Relaxed structures from a DFT study of Hf on Nb's site at the 1/2⟨111⟩ edge dislocation in Nb (Im-3m)

They can include metastable forms and reference structures, such as a clean host or a free molecule. Learned potentials proposed many of the starting structures, and made any amorphous part.

The defect in the dipole's cell (HfNb413), relaxed in PBEsol with the first 235 atoms held:
414
Lattice="32.6508 0 0 0.5205 27.8185 -2.6723 0 0 8.0168" pbc="T T T"
Nb 3.41 17.716 -1.375
Nb 6.192 17.789 -1.361
Nb 11.954 26.943 -1.353
Nb 9.033 27.004 -1.351
Nb 8.995 17.804 -1.336
Nb 3.279 22.367 -1.34
Nb 6.155 22.422 -1.344
Nb 9.017 22.437 -1.348
Nb 32.827 26.71 -1.335
Nb 3.171 26.859 -1.346
Nb 6.121 26.969 -1.348
Nb 3.302 5.685 -0.053
Nb 6.39 5.885 -0.086
Nb 30.233 0.993 -0.014
Nb 0.581 1.146 -0.026
Nb 15.481 1.141 0.003
Nb 3.584 1.307 -0.032
Nb 12.477 1.31 0.004
Nb 6.557 1.438 -0.029
Nb 9.505 1.443 -0.002
Nb 21.5 5.403 -0.008
Nb 24.36 5.384 -0.013
Nb 27.224 5.407 -0.016
Nb 18.624 5.462 0.002
Nb 30.104 5.469 -0.021
Nb 0.351 5.561 -0.037
Nb 15.724 5.557 0.021
Nb 12.765 5.692 0.037
Nb 29.946 10.129 0.016
Nb 16.091 10.279 -0.03
Nb 32.67 10.267 0.012
Nb 2.693 10.448 0
Nb 13.425 10.468 -0.014
Nb 5.356 10.669 -0.003
Nb 10.761 10.688 -0.009
Nb 8.059 10.792 -0.005
Nb 2.559 15.285 -0.034
Nb 5.293 15.411 -0.029
Nb 10.831 15.423 0.014
Nb 8.061 15.461 -0.008
Nb 2.405 20.04 -0.023
Nb 5.227 20.105 -0.019
Nb 8.063 20.132 -0.009
Nb 10.899 20.116 -0.001
Nb 2.25 24.59 0.007
Nb 5.172 24.683 -0.001
Nb 8.065 24.728 -0.011
Nb 10.952 24.707 -0.021
Nb 9.659 5.895 0.06
Nb 4.67 8.166 1.25
Nb 7.227 8.385 1.241
Nb 20.5 3.145 1.339
Nb 23.394 3.094 1.328
Nb 26.281 3.11 1.319
Nb 17.57 3.249 1.349
Nb 29.187 3.184 1.31
Nb 32.135 3.3 1.299
Nb 2.482 3.455 1.286
Nb 5.515 3.633 1.29
Nb 8.533 3.694 1.328
Nb 20.587 7.726 1.312
Nb 23.418 7.691 1.316
Nb 26.255 7.699 1.328
Nb 29.085 7.746 1.334
Nb 17.778 7.8 1.318
Nb 31.895 7.833 1.331
Nb 15.009 7.916 1.344
Nb 2.006 7.959 1.305
Nb 1.711 12.812 1.332
Nb 4.395 12.996 1.317
Nb 12.624 12.958 1.338
Nb 7.131 13.103 1.322
Nb 9.905 13.091 1.343
Nb 1.579 17.634 1.296
Nb 4.333 17.747 1.3
Nb 7.125 17.8 1.319
Nb 9.928 17.796 1.343
Nb 1.353 22.313 1.34
Nb 4.239 22.39 1.33
Nb 7.11 22.431 1.327
Nb 9.97 22.432 1.323
Nb 1.178 26.762 1.334
Nb 4.16 26.903 1.324
Nb 12.938 26.906 1.319
Nb 7.095 26.991 1.324
Nb 10.002 26.994 1.32
Nb 14.587 3.4 1.363
Nb 11.556 3.588 1.361
Nb 12.324 8.103 1.392
Nb 9.76 8.363 1.449
Nb 1.583 1.199 2.643
Nb 4.579 1.356 2.639
Nb 7.54 1.46 2.65
Nb 31.067 5.497 2.647
Nb 1.327 5.598 2.631
Nb 4.307 5.744 2.611
Nb 7.445 5.911 2.619
Nb 0.761 15.171 2.644
Nb 3.465 15.334 2.638
Nb 6.213 15.436 2.649
Nb 3.344 20.066 2.65
Nb 11.918 24.685 2.648
Nb 31.23 1.042 2.654
Nb 13.477 1.254 2.675
Nb 10.491 1.409 2.674
Nb 19.585 5.438 2.669
Nb 22.454 5.392 2.662
Nb 25.314 5.388 2.658
Nb 28.182 5.424 2.655
Nb 16.697 5.521 2.687
Nb 13.761 5.641 2.702
Nb 10.708 5.841 2.738
Nb 30.86 10.171 2.688
Nb 0.913 10.322 2.68
Nb 14.311 10.4 2.653
Nb 3.578 10.52 2.668
Nb 11.655 10.622 2.663
Nb 6.257 10.727 2.669
Nb 8.96 10.781 2.669
Nb 11.748 15.392 2.689
Nb 8.987 15.458 2.673
Nb 6.172 20.118 2.656
Nb 9.008 20.131 2.667
Nb 32.925 24.504 2.688
Nb 3.228 24.626 2.676
Nb 6.139 24.705 2.668
Nb 9.026 24.729 2.659
Nb 5.519 8.267 3.889
Nb 21.468 3.121 4.008
Nb 24.356 3.092 3.997
Nb 27.246 3.13 3.988
Nb 18.552 3.208 4.018
Nb 30.165 3.218 3.98
Nb 0.478 3.348 3.967
Nb 15.587 3.345 4.031
Nb 3.492 3.516 3.958
Nb 12.568 3.525 4.036
Nb 6.523 3.672 3.973
Nb 9.539 3.677 4.014
Nb 21.529 7.71 3.985
Nb 24.364 7.689 3.992
Nb 27.2 7.711 4.003
Nb 18.711 7.77 3.987
Nb 30.025 7.771 4.008
Nb 0.172 7.871 3.996
Nb 15.926 7.873 4.006
Nb 2.905 8.016 3.965
Nb 13.208 8.029 4.043
Nb 8.07 8.384 3.988
Nb 32.579 12.689 4.011
Nb 2.602 12.876 4
Nb 5.299 13.046 3.986
Nb 8.057 13.111 4.001
Nb 10.819 13.059 4.019
Nb 2.492 17.678 3.969
Nb 5.261 17.772 3.977
Nb 8.06 17.805 4
Nb 10.86 17.782 4.021
Nb 2.317 22.342 4.008
Nb 5.198 22.408 4.001
Nb 8.063 22.436 3.999
Nb 10.923 22.423 3.994
Nb 31.825 26.657 4.012
Nb 2.176 26.812 4.002
Nb 5.144 26.94 3.997
Nb 13.928 26.86 3.991
Nb 8.065 27.003 3.995
Nb 10.976 26.972 3.992
Nb 10.613 8.295 4.126
Nb 29.24 0.946 5.333
Nb 32.231 1.093 5.322
Nb 14.479 1.197 5.348
Nb 2.585 1.254 5.315
Nb 5.571 1.402 5.312
Nb 11.483 1.362 5.349
Nb 8.523 1.462 5.334
Nb 20.543 5.418 5.339
Nb 23.407 5.386 5.333
Nb 26.268 5.395 5.329
Nb 29.142 5.445 5.326
Nb 32.032 5.528 5.313
Nb 2.31 5.639 5.299
Nb 5.342 5.82 5.266
Nb 15.199 10.337 5.321
Nb 1.804 10.383 5.349
Nb 12.541 10.544 5.335
Nb 4.464 10.599 5.34
Nb 9.86 10.743 5.339
Nb 7.158 10.771 5.339
Nb 1.658 15.23 5.313
Nb 4.376 15.377 5.312
Nb 7.136 15.454 5.328
Nb 1.47 20.009 5.324
Nb 4.285 20.088 5.324
Nb 7.117 20.128 5.332
Nb 9.954 20.126 5.343
Nb 4.203 24.656 5.346
Nb 7.102 24.72 5.337
Nb 9.988 24.722 5.328
Nb 17.661 5.49 5.352
Nb 14.746 5.596 5.37
Nb 11.752 5.76 5.393
Nb 8.58 5.912 5.356
Nb 29.026 10.093 5.359
Nb 31.768 10.217 5.36
Nb 9.91 15.445 5.353
Nb 1.266 24.55 5.356
Nb 31.147 3.257 6.648
Nb 1.477 3.4 6.634
Nb 4.504 3.579 6.631
Nb 3.794 8.084 6.621
Nb 6.368 8.347 6.551
Nb 22.432 3.104 6.676
Nb 25.318 3.097 6.667
Nb 19.529 3.174 6.687
Nb 28.215 3.155 6.657
Nb 16.581 3.294 6.699
Nb 13.58 3.459 6.709
Nb 10.547 3.64 6.699
Nb 7.53 3.692 6.659
Nb 19.647 7.746 6.658
Nb 22.473 7.699 6.658
Nb 25.31 7.691 6.669
Nb 28.143 7.726 6.677
Nb 16.848 7.834 6.669
Nb 30.961 7.8 6.679
Nb 1.093 7.912 6.66
Nb 14.101 7.968 6.701
Nb 8.903 8.386 6.742
Nb 0.82 12.751 6.68
Nb 3.497 12.938 6.667
Nb 11.725 13.014 6.689
Nb 6.211 13.083 6.66
Nb 8.982 13.107 6.681
Nb 11.458 8.194 6.768
Nb 22.582 17.09 -1.364
Nb 27.983 17.196 -1.353
Nb 19.903 17.294 -1.358
Nb 30.643 17.415 -1.361
Nb 0.674 17.586 -1.374
Nb 23.812 21.926 -1.361
Nb 20.641 22.086 -1.405
Nb 17.661 22.243 -1.385
Nb 14.756 22.345 -1.365
Nb 11.879 22.41 -1.353
Nb 20.926 26.48 -1.364
Nb 17.927 26.647 -1.362
Nb 14.924 26.811 -1.356
Nb 25.281 17.042 -1.349
Nb 17.238 17.496 -1.338
Nb 14.541 17.654 -1.321
Nb 11.787 17.761 -1.32
Nb 27.069 21.987 -1.283
Nb 30.107 22.167 -1.313
Nb 33.039 22.282 -1.326
Nb 23.893 26.369 -1.348
Nb 26.844 26.41 -1.326
Nb 29.825 26.551 -1.327
Nb 21.819 19.553 -0.19
Nb 19.216 19.806 -0.061
Nb 19.833 24.32 -0.051
Nb 24.355 0.819 -0.008
Nb 21.439 0.861 -0.007
Nb 27.273 0.871 -0.01
Nb 18.482 0.979 -0.005
Nb 21.574 10.043 -0.04
Nb 24.372 10.015 -0.02
Nb 27.173 10.041 0.005
Nb 18.805 10.135 -0.043
Nb 24.38 14.703 -0.024
Nb 21.621 14.773 -0.037
Nb 27.141 14.761 -0.001
Nb 18.926 14.936 -0.022
Nb 29.843 14.922 -0.013
Nb 16.254 15.13 -0.002
Nb 32.518 15.11 -0.025
Nb 13.564 15.303 0.014
Nb 24.386 19.429 -0.004
Nb 29.54 19.782 0.024
Nb 32.262 19.935 -0.007
Nb 16.5 19.959 -0.024
Nb 13.716 20.061 0
Nb 25.888 24.145 0.012
Nb 22.863 24.16 -0.027
Nb 28.917 24.288 0.027
Nb 16.822 24.497 -0.044
Nb 31.932 24.457 0.02
Nb 13.862 24.628 -0.031
Nb 26.939 19.528 0.097
Nb 21.669 22.01 1.247
Nb 20.692 12.438 1.291
Nb 23.449 12.363 1.307
Nb 26.224 12.375 1.333
Nb 28.976 12.469 1.345
Nb 17.977 12.582 1.299
Nb 31.684 12.628 1.342
Nb 15.299 12.767 1.316
Nb 23.481 17.022 1.304
Nb 26.186 17.077 1.321
Nb 20.789 17.223 1.312
Nb 28.871 17.268 1.316
Nb 18.129 17.43 1.327
Nb 31.532 17.477 1.306
Nb 15.447 17.605 1.346
Nb 24.949 21.916 1.347
Nb 18.647 22.202 1.282
Nb 15.721 22.316 1.301
Nb 12.837 22.391 1.318
Nb 21.92 26.431 1.311
Nb 24.875 26.364 1.337
Nb 27.833 26.453 1.347
Nb 18.93 26.588 1.309
Nb 30.826 26.605 1.343
Nb 15.923 26.758 1.313
Nb 12.712 17.733 1.355
Nb 28.1 22.059 1.376
Nb 31.088 22.209 1.355
Hf 22.69 19.53 2.518
Nb 22.504 10.028 2.638
Nb 19.723 10.097 2.629
Nb 16.988 10.226 2.636
Nb 22.535 14.74 2.636
Nb 19.821 14.879 2.642
Nb 20.035 19.731 2.584
Nb 17.407 19.915 2.645
Nb 20.846 24.256 2.621
Nb 17.817 24.444 2.623
Nb 14.842 24.59 2.638
Nb 22.414 0.835 2.665
Nb 25.323 0.827 2.663
Nb 19.473 0.933 2.666
Nb 28.253 0.905 2.662
Nb 16.483 1.086 2.673
Nb 25.307 10.017 2.662
Nb 28.101 10.064 2.683
Nb 25.306 14.713 2.661
Nb 28.048 14.803 2.67
Nb 30.735 14.985 2.655
Nb 17.144 15.064 2.664
Nb 14.464 15.249 2.682
Nb 25.295 19.427 2.747
Nb 27.809 19.619 2.744
Nb 30.441 19.841 2.686
Nb 0.543 19.975 2.656
Nb 14.651 20.031 2.668
Nb 11.838 20.102 2.673
Nb 23.876 24.14 2.658
Nb 26.896 24.18 2.694
Nb 29.926 24.348 2.7
Nb 19.642 22.144 3.948
Nb 21.608 12.405 3.965
Nb 24.375 12.359 3.988
Nb 27.144 12.4 4.011
Nb 18.877 12.529 3.967
Nb 29.883 12.516 4.019
Nb 16.189 12.704 3.983
Nb 13.517 12.895 4.003
Nb 24.384 17.039 3.992
Nb 27.088 17.127 3.993
Nb 21.681 17.151 3.992
Nb 29.757 17.344 3.988
Nb 19.014 17.366 3.996
Nb 32.425 17.535 3.973
Nb 16.346 17.552 4.016
Nb 13.629 17.696 4.026
Nb 22.745 21.996 3.975
Nb 29.105 22.119 4.039
Nb 32.067 22.246 4.023
Nb 16.69 22.285 3.97
Nb 13.796 22.37 3.985
Nb 22.91 26.397 3.984
Nb 25.86 26.382 4.015
Nb 19.93 26.532 3.979
Nb 28.827 26.499 4.018
Nb 16.925 26.702 3.983
Nb 25.99 21.929 4.067
Nb 20.988 19.657 5.226
Nb 23.385 0.822 5.337
Nb 26.295 0.845 5.334
Nb 20.458 0.892 5.338
Nb 17.483 1.031 5.342
Nb 23.438 10.019 5.317
Nb 26.241 10.027 5.342
Nb 20.646 10.068 5.303
Nb 17.892 10.177 5.305
Nb 23.452 14.723 5.312
Nb 26.225 14.73 5.339
Nb 20.716 14.817 5.308
Nb 28.947 14.861 5.337
Nb 18.034 15.005 5.329
Nb 31.627 15.048 5.323
Nb 15.36 15.19 5.349
Nb 23.569 19.469 5.266
Nb 18.326 19.867 5.309
Nb 31.348 19.892 5.346
Nb 15.578 20 5.336
Nb 12.78 20.083 5.344
Nb 24.882 24.135 5.344
Nb 21.855 24.211 5.305
Nb 18.823 24.384 5.292
Nb 15.828 24.547 5.306
Nb 12.886 24.66 5.317
Nb 12.658 15.352 5.361
Nb 28.665 19.708 5.392
Nb 27.905 24.229 5.37
Nb 30.933 24.403 5.369
Nb 26.097 19.457 5.459
Nb 22.526 12.379 6.642
Nb 19.783 12.481 6.636
Nb 17.082 12.644 6.65
Nb 25.298 12.364 6.669
Nb 28.061 12.431 6.687
Nb 30.786 12.57 6.69
Nb 14.409 12.831 6.668

The defect in the dipole's cell (HfNb413), relaxed in PBEsol with the first 232 atoms held:
414
Lattice="32.6508 0 0 0.5205 27.8185 -2.6723 0 0 8.0168" pbc="T T T"
Nb 3.41 17.716 -1.375
Nb 6.192 17.789 -1.361
Nb 11.879 22.409 -1.353
Nb 11.954 26.943 -1.353
Nb 9.033 27.004 -1.351
Nb 8.995 17.804 -1.336
Nb 11.789 17.762 -1.32
Nb 3.279 22.367 -1.34
Nb 6.155 22.422 -1.344
Nb 9.017 22.437 -1.348
Nb 32.827 26.71 -1.335
Nb 3.171 26.859 -1.346
Nb 6.121 26.969 -1.348
Nb 3.302 5.685 -0.053
Nb 6.39 5.885 -0.086
Nb 30.233 0.993 -0.014
Nb 0.581 1.146 -0.026
Nb 15.481 1.141 0.003
Nb 3.584 1.307 -0.032
Nb 12.477 1.31 0.004
Nb 6.557 1.438 -0.029
Nb 9.505 1.443 -0.002
Nb 21.5 5.403 -0.008
Nb 24.36 5.384 -0.013
Nb 27.224 5.407 -0.016
Nb 18.624 5.462 0.002
Nb 30.104 5.469 -0.021
Nb 0.351 5.561 -0.037
Nb 15.724 5.557 0.021
Nb 12.765 5.692 0.037
Nb 16.091 10.279 -0.03
Nb 32.67 10.267 0.012
Nb 2.693 10.448 0
Nb 13.425 10.468 -0.014
Nb 5.356 10.669 -0.003
Nb 10.761 10.688 -0.009
Nb 8.059 10.792 -0.005
Nb 2.559 15.285 -0.034
Nb 5.293 15.411 -0.029
Nb 10.831 15.423 0.014
Nb 8.061 15.461 -0.008
Nb 2.405 20.04 -0.023
Nb 5.227 20.105 -0.019
Nb 8.063 20.132 -0.009
Nb 10.899 20.116 -0.001
Nb 2.25 24.59 0.007
Nb 5.172 24.683 -0.001
Nb 8.065 24.728 -0.011
Nb 10.952 24.707 -0.021
Nb 9.659 5.895 0.06
Nb 4.67 8.166 1.25
Nb 7.227 8.385 1.241
Nb 20.5 3.145 1.339
Nb 23.394 3.094 1.328
Nb 26.281 3.11 1.319
Nb 17.57 3.249 1.349
Nb 29.187 3.184 1.31
Nb 32.135 3.3 1.299
Nb 2.482 3.455 1.286
Nb 5.515 3.633 1.29
Nb 8.533 3.694 1.328
Nb 20.587 7.726 1.312
Nb 23.418 7.691 1.316
Nb 26.255 7.699 1.328
Nb 29.085 7.746 1.334
Nb 17.778 7.8 1.318
Nb 31.895 7.833 1.331
Nb 15.009 7.916 1.344
Nb 2.006 7.959 1.305
Nb 1.711 12.812 1.332
Nb 4.395 12.996 1.317
Nb 12.624 12.958 1.338
Nb 7.131 13.103 1.322
Nb 9.905 13.091 1.343
Nb 4.333 17.747 1.3
Nb 7.125 17.8 1.319
Nb 9.928 17.796 1.343
Nb 4.239 22.39 1.33
Nb 7.11 22.431 1.327
Nb 9.97 22.432 1.323
Nb 1.178 26.762 1.334
Nb 4.16 26.903 1.324
Nb 12.938 26.906 1.319
Nb 7.095 26.991 1.324
Nb 10.002 26.994 1.32
Nb 14.587 3.4 1.363
Nb 11.556 3.588 1.361
Nb 12.324 8.103 1.392
Nb 9.76 8.363 1.449
Nb 1.583 1.199 2.643
Nb 4.579 1.356 2.639
Nb 7.54 1.46 2.65
Nb 31.067 5.497 2.647
Nb 1.327 5.598 2.631
Nb 4.307 5.744 2.611
Nb 7.445 5.911 2.619
Nb 3.465 15.334 2.638
Nb 6.213 15.436 2.649
Nb 3.344 20.066 2.65
Nb 11.918 24.685 2.648
Nb 31.23 1.042 2.654
Nb 16.484 1.085 2.673
Nb 13.477 1.254 2.675
Nb 10.491 1.409 2.674
Nb 19.585 5.438 2.669
Nb 22.454 5.392 2.662
Nb 25.314 5.388 2.658
Nb 28.182 5.424 2.655
Nb 16.697 5.521 2.687
Nb 13.761 5.641 2.702
Nb 10.708 5.841 2.738
Nb 30.86 10.171 2.688
Nb 0.913 10.322 2.68
Nb 14.311 10.4 2.653
Nb 3.578 10.52 2.668
Nb 11.655 10.622 2.663
Nb 6.257 10.727 2.669
Nb 8.96 10.781 2.669
Nb 11.748 15.392 2.689
Nb 8.987 15.458 2.673
Nb 6.172 20.118 2.656
Nb 9.008 20.131 2.667
Nb 11.842 20.102 2.672
Nb 3.228 24.626 2.676
Nb 6.139 24.705 2.668
Nb 9.026 24.729 2.659
Nb 5.519 8.267 3.889
Nb 21.468 3.121 4.008
Nb 24.356 3.092 3.997
Nb 27.246 3.13 3.988
Nb 18.552 3.208 4.018
Nb 30.165 3.218 3.98
Nb 0.478 3.348 3.967
Nb 15.587 3.345 4.031
Nb 3.492 3.516 3.958
Nb 12.568 3.525 4.036
Nb 6.523 3.672 3.973
Nb 9.539 3.677 4.014
Nb 21.529 7.71 3.985
Nb 24.364 7.689 3.992
Nb 27.2 7.711 4.003
Nb 18.711 7.77 3.987
Nb 30.025 7.771 4.008
Nb 0.172 7.871 3.996
Nb 15.926 7.873 4.006
Nb 2.905 8.016 3.965
Nb 13.208 8.029 4.043
Nb 8.07 8.384 3.988
Nb 2.602 12.876 4
Nb 13.518 12.897 4.004
Nb 5.299 13.046 3.986
Nb 8.057 13.111 4.001
Nb 10.819 13.059 4.019
Nb 2.492 17.678 3.969
Nb 5.261 17.772 3.977
Nb 8.06 17.805 4
Nb 10.86 17.782 4.021
Nb 2.317 22.342 4.008
Nb 5.198 22.408 4.001
Nb 8.063 22.436 3.999
Nb 10.923 22.423 3.994
Nb 2.176 26.812 4.002
Nb 5.144 26.94 3.997
Nb 13.928 26.86 3.991
Nb 8.065 27.003 3.995
Nb 10.976 26.972 3.992
Nb 10.613 8.295 4.126
Nb 32.231 1.093 5.322
Nb 14.479 1.197 5.348
Nb 2.585 1.254 5.315
Nb 5.571 1.402 5.312
Nb 11.483 1.362 5.349
Nb 8.523 1.462 5.334
Nb 20.543 5.418 5.339
Nb 23.407 5.386 5.333
Nb 26.268 5.395 5.329
Nb 29.142 5.445 5.326
Nb 32.032 5.528 5.313
Nb 2.31 5.639 5.299
Nb 5.342 5.82 5.266
Nb 15.199 10.337 5.321
Nb 1.804 10.383 5.349
Nb 12.541 10.544 5.335
Nb 4.464 10.599 5.34
Nb 9.86 10.743 5.339
Nb 7.158 10.771 5.339
Nb 1.658 15.23 5.313
Nb 4.376 15.377 5.312
Nb 7.136 15.454 5.328
Nb 4.285 20.088 5.324
Nb 7.117 20.128 5.332
Nb 9.954 20.126 5.343
Nb 4.203 24.656 5.346
Nb 7.102 24.72 5.337
Nb 9.988 24.722 5.328
Nb 12.888 24.658 5.317
Nb 17.661 5.49 5.352
Nb 14.746 5.596 5.37
Nb 11.752 5.76 5.393
Nb 8.58 5.912 5.356
Nb 31.768 10.217 5.36
Nb 9.91 15.445 5.353
Nb 12.66 15.353 5.362
Nb 1.266 24.55 5.356
Nb 31.147 3.257 6.648
Nb 1.477 3.4 6.634
Nb 4.504 3.579 6.631
Nb 3.794 8.084 6.621
Nb 6.368 8.347 6.551
Nb 22.432 3.104 6.676
Nb 25.318 3.097 6.667
Nb 19.529 3.174 6.687
Nb 28.215 3.155 6.657
Nb 16.581 3.294 6.699
Nb 13.58 3.459 6.709
Nb 10.547 3.64 6.699
Nb 7.53 3.692 6.659
Nb 19.647 7.746 6.658
Nb 22.473 7.699 6.658
Nb 25.31 7.691 6.669
Nb 28.143 7.726 6.677
Nb 16.848 7.834 6.669
Nb 30.961 7.8 6.679
Nb 1.093 7.912 6.66
Nb 14.101 7.968 6.701
Nb 8.903 8.386 6.742
Nb 0.82 12.751 6.68
Nb 3.497 12.938 6.667
Nb 11.725 13.014 6.689
Nb 6.211 13.083 6.66
Nb 8.982 13.107 6.681
Nb 11.458 8.194 6.768
Nb 22.579 17.087 -1.355
Nb 19.893 17.282 -1.356
Nb 30.64 17.414 -1.358
Nb 0.671 17.586 -1.374
Nb 20.668 22.067 -1.417
Nb 17.671 22.247 -1.381
Nb 14.759 22.345 -1.366
Nb 20.927 26.476 -1.366
Nb 17.929 26.645 -1.363
Nb 14.925 26.81 -1.357
Nb 25.283 17.051 -1.345
Nb 27.979 17.196 -1.345
Nb 17.234 17.493 -1.337
Nb 14.542 17.655 -1.322
Nb 23.841 21.97 -1.328
Nb 27.06 21.988 -1.266
Nb 30.103 22.169 -1.31
Nb 33.039 22.279 -1.327
Nb 23.895 26.372 -1.35
Nb 26.847 26.416 -1.323
Nb 29.827 26.554 -1.326
Nb 21.818 19.539 -0.155
Nb 19.217 19.804 -0.054
Nb 19.84 24.315 -0.054
Nb 24.354 0.819 -0.008
Nb 21.438 0.86 -0.007
Nb 27.272 0.872 -0.009
Nb 18.482 0.978 -0.005
Nb 21.574 10.044 -0.039
Nb 24.373 10.015 -0.019
Nb 27.173 10.042 0.005
Nb 18.805 10.133 -0.043
Nb 29.946 10.129 0.016
Nb 24.378 14.714 -0.023
Nb 21.619 14.767 -0.038
Nb 27.139 14.763 0.001
Nb 18.922 14.936 -0.025
Nb 29.841 14.924 -0.011
Nb 16.25 15.128 -0.003
Nb 32.517 15.11 -0.024
Nb 13.563 15.304 0.014
Nb 24.388 19.472 0.009
Nb 29.541 19.784 0.032
Nb 32.263 19.934 -0.007
Nb 16.502 19.962 -0.02
Nb 13.718 20.062 -0.002
Nb 22.871 24.169 -0.026
Nb 25.895 24.152 0.019
Nb 28.922 24.293 0.03
Nb 16.823 24.497 -0.045
Nb 31.934 24.456 0.021
Nb 13.862 24.627 -0.032
Nb 26.939 19.529 0.121
Nb 21.693 21.996 1.24
Nb 20.694 12.437 1.291
Nb 23.45 12.364 1.306
Nb 26.222 12.378 1.333
Nb 28.975 12.471 1.346
Nb 17.977 12.583 1.298
Nb 31.684 12.629 1.342
Nb 15.298 12.767 1.317
Nb 23.478 17.047 1.31
Nb 26.178 17.081 1.327
Nb 20.785 17.209 1.312
Nb 28.866 17.276 1.324
Nb 18.123 17.432 1.327
Nb 31.531 17.479 1.308
Nb 1.579 17.634 1.297
Nb 15.446 17.608 1.346
Nb 18.65 22.2 1.279
Nb 1.354 22.313 1.34
Nb 15.722 22.316 1.299
Nb 12.837 22.393 1.316
Nb 21.921 26.428 1.309
Nb 24.878 26.365 1.338
Nb 18.932 26.587 1.309
Nb 30.828 26.607 1.345
Nb 15.925 26.756 1.313
Nb 12.71 17.733 1.353
Nb 24.976 21.917 1.385
Nb 28.114 22.065 1.382
Nb 31.093 22.21 1.357
Nb 27.836 26.456 1.35
Nb 22.67 19.478 2.491
Nb 22.505 10.027 2.638
Nb 19.723 10.096 2.628
Nb 16.987 10.225 2.636
Nb 22.535 14.737 2.639
Nb 19.817 14.87 2.641
Nb 0.76 15.172 2.645
Nb 20.101 19.73 2.584
Nb 17.417 19.918 2.635
Nb 20.851 24.254 2.618
Nb 17.824 24.442 2.622
Nb 14.844 24.589 2.637
Nb 22.414 0.836 2.666
Nb 25.323 0.829 2.665
Nb 19.474 0.931 2.666
Nb 28.254 0.907 2.664
Nb 25.308 10.018 2.662
Nb 28.102 10.063 2.683
Nb 25.307 14.708 2.658
Nb 28.047 14.808 2.672
Nb 30.734 14.987 2.655
Nb 17.143 15.066 2.663
Nb 14.463 15.25 2.682
Nb 27.778 19.631 2.748
Nb 30.433 19.844 2.686
Nb 0.535 19.974 2.659
Nb 14.65 20.035 2.668
Nb 23.876 24.142 2.66
Nb 26.902 24.183 2.702
Nb 29.933 24.353 2.703
Nb 32.929 24.506 2.688
Nb 25.22 19.424 2.756
Nb 22.721 21.961 3.908
Nb 19.647 22.15 3.942
Nb 21.608 12.403 3.966
Nb 24.375 12.358 3.989
Nb 27.146 12.399 4.013
Nb 18.876 12.526 3.966
Nb 29.883 12.517 4.019
Nb 16.188 12.703 3.982
Nb 32.578 12.689 4.011
Nb 24.378 17.014 3.985
Nb 21.677 17.145 3.981
Nb 27.085 17.13 3.997
Nb 29.752 17.346 3.988
Nb 19.011 17.358 3.99
Nb 32.423 17.535 3.976
Nb 16.343 17.554 4.011
Nb 13.63 17.699 4.026
Nb 29.117 22.126 4.041
Nb 32.069 22.246 4.026
Nb 16.696 22.282 3.965
Nb 13.798 22.37 3.985
Nb 22.907 26.391 3.989
Nb 25.859 26.38 4.02
Nb 19.931 26.531 3.981
Nb 28.829 26.502 4.021
Nb 16.926 26.701 3.983
Nb 31.828 26.659 4.014
Nb 26.013 21.925 4.081
Hf 23.534 19.504 5.247
Nb 20.896 19.626 5.216
Nb 23.384 0.821 5.337
Nb 26.295 0.847 5.336
Nb 20.459 0.892 5.339
Nb 29.242 0.949 5.335
Nb 17.484 1.03 5.342
Nb 23.438 10.018 5.317
Nb 26.242 10.026 5.343
Nb 20.646 10.066 5.302
Nb 17.893 10.177 5.304
Nb 23.456 14.719 5.317
Nb 26.227 14.73 5.342
Nb 20.716 14.817 5.308
Nb 28.947 14.86 5.339
Nb 18.031 14.998 5.328
Nb 31.626 15.048 5.324
Nb 15.358 15.19 5.348
Nb 18.313 19.864 5.301
Nb 31.345 19.89 5.349
Nb 1.473 20.009 5.324
Nb 15.579 19.999 5.332
Nb 12.778 20.085 5.344
Nb 24.886 24.138 5.347
Nb 21.862 24.199 5.299
Nb 18.829 24.382 5.293
Nb 15.832 24.545 5.305
Nb 29.026 10.093 5.359
Nb 28.666 19.711 5.39
Nb 27.91 24.232 5.375
Nb 30.936 24.405 5.372
Nb 26.139 19.452 5.479
Nb 22.528 12.38 6.643
Nb 19.781 12.478 6.635
Nb 17.08 12.641 6.648
Nb 25.301 12.364 6.67
Nb 28.063 12.431 6.689
Nb 30.786 12.57 6.69
Nb 14.407 12.83 6.668
